{"formula": "t-zirconium dioxide (100)", "case": "9.0 Å slab", "xc": "HSE06@PBE", "ionization energy [eV]": 6.3}